Simulation summary

HSE06 hybrid DFT run on Al vacancy near the Si3N4/polar-Al0.25Ga0.75N interfaces, Al0.25Ga0.75N (000-1) N-face against Si3N4, interface 2, 1.4 Å into Al0.25Ga0.75N, site bonded to 4 N (remark: one site in one model; a broken-symmetry spin state) finished: spin-only total magnetic moment of the supercell, charge state 0 = 1 Bohr magnetons, d(N–N), shortest across the vacancy in the 0 charge state = 1.26 Å, max. Hirshfeld spin per atom (N, q = 0) = 0.88 Bohr magnetons
RPBE-D3(0) on r2SCAN+rVV10 geometries run on one N atom on free-standing monolayer h-BN with a four-atom hole (one B and its three neighbours), where it lands (remark: bonds of the sheet break open) finished: net magnetic moment = 1 Bohr magnetons
HSE06 hybrid DFT run on interstitial C near the interface of SiO2 on 4H-SiC(11-20), 4.6 Å into the amorphous SiO2 from interface 2, bonded to 1 O + 1 Si at charge +2, bonded to 1 O + 2 Si at charge -2 (remark: one site in one model) finished: spin-only total magnetic moment of the supercell, charge state -1 = 1 Bohr magnetons, distance from the C atom to its nearest bonded neighbor, O, in the -1 charge state = 1.355 Å, IAO charge of the C atom, charge state -1 = -0.47 e, max. Hirshfeld spin per atom (C, q = -1) = 0.58 Bohr magnetons
HSE06 hybrid DFT run on substitutional Cu on an In site near the amorphous HfO2/amorphous In3GaZn2O8 interface, z = 0.6 Å into a-In3GaZn2O8 (z = 0 at interface 2), bonding neighbors: 6 O (remark: one site in one model) finished: spin-only total magnetic moment of the supercell, charge state +1 = 1 Bohr magnetons, distance from the Cu atom to its nearest bonded neighbor, O, in the +1 charge state = 1.869 Å, IAO charge of the Cu atom, charge state +1 = 1.30 e, max. Hirshfeld spin per atom (Cu, q = +1) = 0.71 Bohr magnetons
HSE06 hybrid DFT run on interstitial oxygen near the interface between amorphous Al2O3 and the underlying amorphous In3GaZn2O8, 1.5 Å deep in the amorphous Al2O3 measured from interface #2, number of bonds: 2 to O for charge +2 e, 2 to Al and 1 to Ga for charge -2 e (remark: one site in one model; its depth differs with its charge) finished: spin-only total magnetic moment of the supercell, charge state +1 = 1 Bohr magnetons, O–O bond length, the shortest bond of the O atom, in charge state +1 = 1.301 Å, IAO charge of the O atom, charge state +1 = -0.19 e, max. Hirshfeld spin per atom (O, q = +1) = 0.50 Bohr magnetons
HSE06 hybrid DFT run on Zr_Si near the o-Hf0.5Zr0.5O2(100)/a-SiO2 interface, z = 1.1 Å into a-SiO2 (z = 0 at interface 1), bonding neighbors: 4 O (remark: one site in one model) finished: spin-only total magnetic moment of the supercell, charge state 0 = 0.00 Bohr magnetons, distance from the Zr atom to its nearest bonded neighbor, O, in the 0 charge state = 1.832 Å, IAO charge of the Zr atom, charge state 0 = 1.60 e
HSE06 hybrid DFT run on C_O + H near the interface of amorphous HfO2 on amorphous InGaZnO4, at a depth of 3.7 Å in amorphous InGaZnO4 from interface 2 (remark: one site in one model; the passivant doesn't stay bonded at the defect; its depth differs with its charge) finished: spin-only total magnetic moment of the supercell, charge state +5 = 0.00 Bohr magnetons
HSE06 hybrid DFT run on single Ge vacancy in the near-interface region of HfO2 on (001)-oriented Ge, 1.8 Å into the germanium beneath its HfO2-covered top (001) surface (interface 1), position bonded to 4 Ge (remark: one site in one model; the defect moves or rebonds away from this site) finished: spin-only total magnetic moment of the supercell, charge state +3 = 1 Bohr magnetons, d(Ge–Ge), shortest across the vacancy in the +3 charge state = 3.36 Å, max. Hirshfeld spin per atom (Ge, q = +3) = 0.49 Bohr magnetons
HSE06 hybrid DFT run on N vacancy with added O near the interface of Si3N4 on the polar faces of GaN, a-Si3N4/GaN(000-1) N-face, interface 2, 1.4 Å into the a-Si3N4 (remark: one site in one model) finished: spin-only total magnetic moment of the supercell, charge state -1 = 0.00 Bohr magnetons, distance from the O atom to its nearest bonded neighbor, Si, in the -1 charge state = 1.601 Å, IAO charge of the O atom, charge state -1 = -0.92 e
HSE06 hybrid DFT run on C_O + H near the interface of amorphous SiO2 on amorphous InGaZnO4, at a depth of 1.7 Å in amorphous InGaZnO4 from interface 1 (remark: one site in one model; the passivant doesn't stay bonded at the defect) finished: spin-only total magnetic moment of the supercell, charge state +4 = 1 Bohr magnetons, max. Hirshfeld spin per atom (O, q = +4) = 0.30 Bohr magnetons
HSE06 hybrid DFT run on V_O–2H complex near the o-Hf0.5Zr0.5O2(100)/a-Al2O3 interface, at a depth of 0.7 Å in amorphous Al2O3 from interface 1 (remark: one site in one model) finished: spin-only total magnetic moment of the supercell, charge state 0 = 0.00 Bohr magnetons
HSE06-D3(BJ) on r2SCAN+rVV10 geometries run on lone Cl atom on free-standing 2D h-BN with a 6-atom ring vacancy, the pore rim of 6 atoms each carrying one H, position: landing site finished: net magnetic moment = 1 Bohr magnetons, calculated occupied–unoccupied gap at the Brillouin-zone centre (72-atom periodic sheet) = 1.13 eV